rev-vdW-DF2 predicts that C6* (chain) → 2 CCC* on Ru(0001) (chain-C6: a chain of bare carbon atoms) has a r‡(C–C), breaking bond of 1.90 Å, a magnitude of the TS imaginary frequency with the slab atoms held fixed of 508 cm-1, a total net Bader charge of the adsorbed species in the TS geometry of -1.86 e and a ΔZPE‡ (forward) of -0.06 eV.